DFT results

Within GGA-PBE, rhombohedral AGS (AgGaS2) (R3m, No. 160) is found to have a density ρ of 5.123 g cm⁻³, a nearest-neighbor distance averaged over all atoms of 2.456 Å, a lattice parameter a of 3.618 Å, a unit-cell parameter c of 20.74 Å and a shortest Ag nearest-neighbor distance of 2.419 Å. As measured, AgGaS2 (I-42d) has a density of 4.58 g/cm³. Within GGA-PBE, rhombohedral In3ScO6 (indium scandium oxide) (R3, No. 146) (-3% (0001) biaxial strain) is found to have a (0001) out-of-plane strain of 3.096 %.